Simulation summary

1. m-hafnium oxide, (F(O)–F(O)) defect complex, charge -1, spin 1/2, on the O site with 3 Hf at a mean 2.08 Å and the O site with 3 Hf at a mean 2.08 Å, about C1 symmetry, nucleus: Hf with 6 O at 2.03 to 2.34 Å, 3.08 Å from the atom with the most spin: r²SCAN on HSE06 geometries local spin population from Voronoi analysis 0.171 electrons
2. α-quartz SiO2 (space group P3221), Fe on Si's site, charge +1, spin 3/2, about C2 symmetry, nucleus: Si with 4 O at 1.60 to 1.69 Å, 3.13 Å from the atom with the most spin, mean of 2 alike: r²SCAN on HSE06 geometries local spin population from Voronoi analysis 0.009 electrons
3. diamond cubic Si (space group Fd-3m), Te on Si's site next to a vacancy of Si, charge -1, spin 1/2, about Cs symmetry, nucleus: Te with 3 Si at 2.62 to 2.64 Å, part of the defect, 3.32 Å from the atom with the most spin: PBEsol on HSE06 geometries local spin population from Voronoi analysis 0.020 electrons
4. HfSiO4 (space group I41/amd), vacancy of Hf, charge +2, spin 1, about C2 symmetry, nucleus: Si with 4 O at 1.60 to 1.70 Å, 1.7 Å from the atom with the most spin, mean of 2 alike: DD-PBE0 on HSE06 geometries (remark: the state is in doubt) local spin population from Voronoi analysis -0.005 electrons
5. alpha-alumina (space group R-3c, rhombohedral), (F(O)–V(O)) defect complex, charge 0, spin 1/2, about C1 symmetry, nucleus: F with 3 Al at 1.77 to 2.07 Å, part of the defect, 2.53 Å from the atom with the most spin: r²SCAN on HSE06 geometries local spin population from Voronoi analysis 0.087 electrons
6. 4H-silicon carbide (space group P6_3mc, hexagonal), (B(C)–F(C)) defect complex, 4H polytype, charge +1, spin 1/2, on the quasi-cubic site of C and the quasi-cubic site of C, about C1 symmetry, nucleus: Si with 2 C at 1.83 to 1.84 Å and 1 B at 1.87 Å, 3.42 Å from the atom with the most spin: r²SCAN on HSE06 geometries (remark: this charge is never the stable one) local spin population from Voronoi analysis 0.153 electrons
7. wurtzite zinc oxide (space group P6_3mc, hexagonal), Fe(Zn) center, charge +1, spin 5/2, about C3v symmetry, nucleus: Fe with 4 O at 1.89 to 1.90 Å, part of the defect and with the most spin: r²SCAN on HSE06 geometries local spin population from Voronoi analysis 4.084 electrons
8. β-silicon nitride, Fe(i) center, charge +1, spin 3/2, about S6 symmetry, nucleus: Fe with 6 N at 2.44 Å, part of the defect and with the most spin: hybrid DFT (HSE06) local spin population from Voronoi analysis 2.933 electrons, l = 0 projected spin population in the atom's PAW sphere 0.016 electrons, N_p↑ − N_p↓ in the atom's PAW sphere 0.008 electrons, d-projected spin magnetization within the atom's PAW sphere 2.831 electrons
9. diamond-cubic germanium (space group Fd-3m, cubic), (V(Ge)–V(Ge)) defect complex, at the measured lattice, charge -1, spin 1/2, about Cs symmetry, nucleus: Ge with 3 Ge at 2.47 to 2.54 Å, 4.49 Å from the atom with the most spin, mean of 2 alike: DD-PBE0 on HSE06 geometries (remark: this charge is never the stable one; may be spin-contaminated) local spin population from Voronoi analysis 0.070 electrons
10. monoclinic ZrO2 (space group P21/c), vacancy of O next to a vacancy of O, charge +1, spin 1/2, on the O site with 4 Zr at a mean 2.21 Å and the O site with 3 Zr at a mean 2.09 Å, about C1 symmetry, nucleus: Zr with 5 O at 2.03 to 2.23 Å, 3.47 Å from the atom with the most spin: PBEsol on HSE06 geometries local spin population from Voronoi analysis 0.208 electrons
11. HfZrO4 (space group Pc), Si on Hf's site, polar orthorhombic phase, Hf and Zr in alternate (001) planes, charge +1, spin 1/2, about C1 symmetry, nucleus: Si with 4 O at 1.62 to 1.70 Å and 1 Zr at 2.94 Å, part of the defect, 3.3 Å from the atom with the most spin: PBEsol on HSE06 geometries local spin population from Voronoi analysis 0.000 electrons
12. Si2N2O (space group Cmc21), B on Si's site, charge +1, spin 1, about C1 symmetry, nucleus: Si with 1 O at 1.61 Å and 3 N at 1.70 to 1.82 Å, 3.4 Å from the atom with the most spin, mean of 2 alike: hybrid DFT (HSE06) local spin population from Voronoi analysis -0.004 electrons, l = 0 projected spin population in the atom's PAW sphere -0.003 electrons, N_p↑ − N_p↓ in the atom's PAW sphere -0.009 electrons, d-projected spin magnetization within the atom's PAW sphere 0.002 electrons